DFT results

Compound	Space group	Theory	Result
rhodium platinum germanide Rh3PtGe2	No. 26	DFT-r2SCAN	second-order elastic constant C44 70.5 GPa; second-order elastic constant C55 93.7 GPa; second-order elastic constant C66 65.5 GPa
V2RuGa intermetallic	No. 216	DFT-r2SCAN	average volume per atom 13.7 Å³ per atom
Pt2SeS3	C2/m	r2SCAN+rVV10	heat of formation -0.43 eV/atom
FeRhPt14	Amm2	DFT-r2SCAN	magnetic moment per atom 0.59 μB per atom
Cs2Pb2TeS2	No. 12	r2SCAN+rVV10	average QTAIM charge of Cs 0.78 e; average QTAIM charge of Pb 0.84 e; average QTAIM charge of Te -1.07 e; average QTAIM charge of S -1.09 e
CuGe3P4	No. 31	DFT-HSE06	theoretical Eg 0.00 eV
AlPSe4	No. 16	r2SCAN+rVV10	electron effective mass for density of states calculations 4.5 m_e; effective density of states in the conduction band at room temperature 2.4e+20 cm^-3; energy separation between the two lowest conduction bands 0.10 eV; mh 1.5 m_e; DOS effective mass m*_DOS (holes) 1.5 m_e; hole effective density of states (Nv) at room temperature 4.4e+19 cm^-3
yttrium chromium titanium oxide Y2CrTiO6	No. 14	r2SCAN+U	G-modulus 89.4 GPa; Young's modulus E 233 GPa; Poisson's coefficient ν 0.31; volumetric mass density 5.50 g/cc; modulus of hydrostatic compression 199 GPa; A^U 0.12
cerium zinc aluminum sulfide Ce3ZnAlS7	No. 173	DFT-r2SCAN	magnetic moment per atom 0.25 μB per atom
potassium manganese neptunium chloride KMnNpCl6	No. 163	r2SCAN+U	unsigned on-site spin magnetic moment (Mn, w/ SOC) 4.51 μB; unsigned on-site spin magnetic moment (Np, w/ SOC) 3.57 μB
sodium manganese trifluoride (NaMnF3)	No. 161	r2SCAN+U	electron effective mass for density of states calculations 0.55 m_e; effective density of states in the conduction band at room temperature 1e+19 cm^-3; spacing of the two lowest conduction bands in the spin channel of the CBM 1.86 eV; mh 34 m_e; DOS effective mass m*_DOS (holes) 35 m_e; hole effective density of states (Nv) at room temperature 5.2e+21 cm^-3
MoPd2Au2 intermetallic	No. 164	DFT-r2SCAN	electronic density of states at the Fermi level N(EF) 0.85 per eV per atom
calcium antimonide (Ca3Sb2)	No. 62	r2SCAN+SOC	VB spin splitting 0.00 meV; spin-splitting parameter α of the valence band 0.00 eV Å; spin-orbit-induced spin splitting in the conduction band 0.00 meV; conduction-band spin-splitting coefficient α 0.00 eV Å
manganese scandium indium selenide MnScInSe3	No. 63	DFT-r2SCAN	average manganese spin moment with its induced spin polarisation included 4.85 μB
C14H8Cl2	No. 2	r2SCAN+rVV10	electron effective mass for density of states calculations 2.4 m_e; effective density of states in the conduction band at room temperature 9.5e+19 cm^-3; energy separation between the two lowest conduction bands 0.05 eV; mh 3.9 m_e; DOS effective mass m*_DOS (holes) 3.2 m_e; hole effective density of states (Nv) at room temperature 1.5e+20 cm^-3
lanthanum dioxymonocyanamide (La2O2(CN2))	No. 194	DFT-r2SCAN	La 5d orbital occupancy per atom 1.2; occupied La 5d band center relative to the valence band maximum -2.33 eV; La 4f orbital occupancy per atom 0.2; occupied La 4f band center relative to the valence band maximum -1.37 eV; C 2p orbital occupancy per atom 1.9; occupied C 2p band center relative to the valence band maximum -4.30 eV